Computed values

polar orthorhombic (Pca21) Hf0.5Zr0.5O2 with Sc on 6.25% of the cation sites and W on 3.12% of the cation sites (stress-free, one quasi-random Zr15Hf14Sc2WO64 cell, uniform polarization reversal with the polar and spacer layers swapping roles) was studied in r2SCAN+rVV10 (remark: not checked against measurements; another path to the same state is lower), where its energy barrier for polarization reversal equals 86.5 meV per formula unit.